Calculated properties

| crystal | system | theory | remark | result |
|---|---|---|---|---|
| bare monoclinic HfO2(001) | ordered monolayer of the carboxylic acid C11H5F17O2 (R-COOH → RCOO* + H*, R = 1H,1H,2H,2H-perfluorodecyl, H* on a surface anion), 2.53 molecules per nm², 2 per cell | BEEF-vdW on rev-vdW-DF2 geometries | this kind of calculation missed its lab check; such changes were mostly too negative; includes a rearrangement of the surface | ΔΦ (vacuum level shift, no band bending) -0.88 eV |
| Si(111) with every atop Si site capped by one H atom | ordered monolayer of the alkene C6H12 (Si-H* + R-CH=CH2 → Si-CH2CH2R*, R = butyl), grafting density 3.91 molecules/nm², 2 per simulation cell | rev-vdW-DF2 | this kind of calculation missed its lab check; such changes were mostly too negative | ΔΦ (vacuum level shift, no band bending) -0.73 eV |
| clean Cu2O(111) surface | ordered monolayer of the sulfonic acid C4H10O3S (R-SO3H → RSO3* + H*, R = butyl, H* on a surface anion), grafting density 3.23 molecules/nm², 1 per simulation cell | r²SCAN+rVV10 on rev-vdW-DF2 geometries | this kind of calculation missed its lab check; such changes were mostly too negative; a non-stoichiometric surface may be more stable; includes a rearrangement of the surface | ΔΦ (vacuum level shift, no band bending) -0.85 eV |
| hydroxylated α-Al2O3(0001) slab with 15.3 bridging OH per nm² of surface | ordered monolayer of the silanetriol C6H8O3Si (O-H* + R-Si(OH)3 → O-Si(OH)2R* + H2O, R = phenyl), grafting density 3.41 molecules/nm², 2 per simulation cell | rev-vdW-DF2 | this kind of calculation missed its lab check; such changes were mostly too negative; the silanes aren't cross-linked | ΔΦ (vacuum level shift, no band bending) 0.31 eV |
| adsorbate-free Mo(110) surface | ordered monolayer of the thiol C11H24S (R-SH → RS* + ½ H2, R = undecyl), grafting density 4.09 molecules/nm², 2 per simulation cell | BEEF-vdW on rev-vdW-DF2 geometries | this kind of calculation missed its lab check; such changes were mostly too negative | work function shift relative to the uncoated surface -1.70 eV |
| adsorbate-free Cu(111) surface | ordered monolayer of the amine C10H6F17N (R-NH2 → RNH2*, R = 1H,1H,2H,2H-perfluorodecyl), grafting density 2.6 molecules/nm², 1 per simulation cell | optB88-vdW on rev-vdW-DF2 geometries | this kind of calculation missed its lab check; such changes were mostly too negative; noisy by about 0.05 eV | work function shift relative to the uncoated surface -1.02 eV |
| bare anatase TiO2(101) slab | ordered monolayer of the phosphonic acid C8H19O3P (R-PO(OH)2 → RPO3H* + H*, R = octyl, H* on a surface anion), grafting density 2.58 molecules/nm², 1 per simulation cell | r²SCAN+rVV10 on rev-vdW-DF2 geometries | this kind of calculation missed its lab check; such changes were mostly too negative | ΔΦ (vacuum level shift, no band bending) -1.34 eV |
| adsorbate-free W(110) surface | ordered monolayer of the thiol C6H5F9S (R-SH → RS* + ½ H2, R = 1H,1H,2H,2H-perfluorohexyl), grafting density 2.36 molecules/nm², 1 per simulation cell | BEEF-vdW on rev-vdW-DF2 geometries | this kind of calculation missed its lab check; such changes were mostly too negative | work function shift relative to the uncoated surface -0.98 eV |
| bare TiN(100) | ordered monolayer of the phosphonic acid C6H7O3P (R-PO(OH)2 → RPO3H* + ½ H2, R = phenyl), 3.2 molecules per nm², 2 per cell | BEEF-vdW on rev-vdW-DF2 geometries | this kind of calculation missed its lab check; such changes were mostly too negative | work function shift relative to the uncoated surface -0.14 eV |
| adsorbate-free Co(0001) surface | ordered monolayer of the carboxylic acid C3H6O2 (R-COOH → RCOO* + ½ H2, R = ethyl), grafting density 5.44 molecules/nm², 2 per simulation cell | BEEF-vdW on rev-vdW-DF2 geometries | this kind of calculation missed its lab check; such changes were mostly too negative | work function shift relative to the uncoated surface -1.42 eV |
| adsorbate-free Au(111) surface | ordered monolayer of the alkyne C20H38 (R-C≡CH → RCC* + ½ H2, R = octadecyl), grafting density 5.49 molecules/nm², 2 per simulation cell | rev-vdW-DF2 | this kind of calculation missed its lab check; such changes were mostly too negative; without the herringbone reconstruction | work function shift relative to the uncoated surface -2.22 eV |
| bare monoclinic WO3(001) | ordered monolayer of the carboxylic acid C3H6O2 (R-COOH → RCOO* + H*, R = ethyl, H* on a surface anion), 3.69 molecules per nm², 2 per cell | r²SCAN+rVV10 on rev-vdW-DF2 geometries | this kind of calculation missed its lab check; such changes were mostly too negative; protons moved, so the layer isn't quite the equation's product | ΔΦ (vacuum level shift, no band bending) -2.07 eV |
| bare Ru(0001) | ordered monolayer of the phosphonic acid C12H11O3P (R-PO(OH)2 → RPO3H* + ½ H2, R = biphenyl-4-yl), 3.97 molecules per nm², 2 per cell | rev-vdW-DF2 | this kind of calculation missed its lab check; such changes were mostly too negative | work function shift relative to the uncoated surface -2.69 eV |
| adsorbate-free Ag(111) surface | ordered monolayer of the thiol C6H5F9S (R-SH → RS* + ½ H2, R = 1H,1H,2H,2H-perfluorohexyl), grafting density 2.32 molecules/nm², 1 per simulation cell | BEEF-vdW on rev-vdW-DF2 geometries | this kind of calculation missed its lab check; without the metal adatoms that real thiolates bind; such changes were mostly too negative | work function shift relative to the uncoated surface 0.39 eV |